[DFT (r2SCAN)] Cs₄AgAu₃ (No. 25): electronic density of states at the Fermi level N(EF) = 0.045 per eV per atom
[DFT (r2SCAN)] La3MnAlS7 (P63): CBM effective mass = 6.00 m_e
[DFT (r2SCAN)] DyFe₂SiC (No. 63): K0 = 145 GPa
[DFT (r2SCAN)] Pd₆AuBi₃ (No. 12): n(Pd 4d) per atom summed over filled states = 9.4, normalized first moment of the occupied Pd 4d projected density of states about EF = -2.73 eV, n(Au 5d) per atom summed over filled states = 9.7, normalized first moment of the occupied Au 5d projected density of states about EF = -3.89 eV, n(Bi 6s) per atom summed over filled states = 1.8, normalized first moment of the occupied Bi 6s projected density of states about EF = -11.13 eV